## a stack of pseudomorphic Al0.25Ga0.75As on GaAs(001), interface 1
r²SCAN results
remark: the alloy is an ordered stand-in; not checked against measurements
conduction band offset (CBM of Al0.25Ga0.75As less that of GaAs): 0.21 eV

## a stack of pseudomorphic Al0.25Ga0.75N on GaN(0001), interface 1, the Ga face, (0001), of GaN against Al0.25Ga0.75N
HISS results
remark: the alloy is an ordered stand-in; not checked against measurements
conduction band offset (CBM of Al0.25Ga0.75N less that of GaN): 0.30 eV